First-principles data

With r2SCAN+rVV10, we obtain for Ba3SrZn2 (P4mm) a n(Ba 5p) per atom summed over filled states of 6.0, a normalized first moment of the occupied Ba 5p projected density of states about EF of -14.29 eV, a n(Zn 3d) per atom summed over filled states of 10 and a normalized first moment of the occupied Zn 3d projected density of states about EF of -7.12 eV.
With r2SCAN, we obtain for Pa(BH4)3 (Fm-3c) a shortest B–H distance of 1.23 Å and a shortest Pa–H distance of 2.40 Å.
Calculations on ScRh2Sb (I4/mmm) with r2SCAN yield a CIELAB lightness L* of 78, a CIELAB a* of 0.00, a CIE b* of 5 and a C* of 5.
With r2SCAN, we obtain for YPd8 (I4/mmm) a Pd–Pd nearest-neighbor distance of 2.75 Å and a shortest Y–Pd distance of 2.85 Å.
With r2SCAN, we obtain for MoCrSi4 (C2/m) an ε1 at 633 nm of 23 and an imaginary part of the dielectric constant at a wavelength of 633 nm of 9.3.
Calculations on Mg6CuAg5 (Cmmm) with r2SCAN yield an unscreened free-carrier plasma energy ħω_p of 8.08 eV, a minimum principal-axis bare plasma energy ħω_p,min of 7.83 eV, a ħω of the lowest plasmon of 8.46 eV, a localised surface plasmon Q factor (−ε1/ε2) for 633 nm light of 0.55, an αs (opaque sample) of 18 % and a VLT (10 nm film) of 20 %.
With r2SCAN, we obtain for CaCo2In9 (P6/mmm) an absolute value of eQV_zz/h at the cobalt nucleus of 11.0 MHz and a maximum cobalt nuclear quadrupole resonance (NQR) frequency of 2.35 MHz.
With r2SCAN, we obtain for Ti4GeSbN2 (P-6m2) a R at λ = 450 nm of 52 %, a R at λ = 550 nm of 55 %, a R at λ = 633 nm of 54 % and a R at λ = 650 nm of 55 %.
With r2SCAN+rVV10, we obtain for BaCu2Te2 (Fddd) a mass density of 6.43 g/cc.
Calculations on NiPdAuIn (Pmmm) with r2SCAN yield a density of states at the Fermi level with spin-orbit coupling of 0.22 per eV per atom.
With r2SCAN, we obtain for Y2MnAl3 (P6_3/mmc) a CIELAB lightness L* of 79, a CIELAB a* of 0.00, a CIE b* of 3 and a C* of 3.
Calculations on WCr2Pt8 (Immm) with r2SCAN yield a N_5d(EF) of W in states/(eV·W atom) of 0.58, a N_3d(EF) of Cr in states/(eV·Cr atom) of 0.63 and a N_5d(EF) of Pt in states/(eV·Pt atom) of 0.42.
Calculations on Cu2AgZn8 (C2/m) with r2SCAN yield an elastic stiffness constant C11 of 166 GPa, an elastic stiffness constant C12 of 99.0 GPa, an elastic stiffness constant C13 of 60.4 GPa, an elastic stiffness constant C22 of 132 GPa, an elastic stiffness constant C23 of 99.9 GPa and an elastic stiffness constant C33 of 176 GPa.
Calculations on Li2SiOS2 (Cmc2_1) with r2SCAN shifted to the HSE06 gap yield a refractive index na at 589 nm of 2.04, a refractive index n along [010] at λ = 589 nm of 1.88 and a refractive index for 589 nm light polarised parallel to the c-axis of 1.85.
Calculations on CuPSe3 (C2/m) with HSE06 yield a calculated electronic band gap of 0.90 eV.
With r2SCAN, we obtain for Ca2ScRh4Sb3 (P-4m2) a ρ × λ (worst axis) of 25.3 ×10⁻¹⁶ Ω m².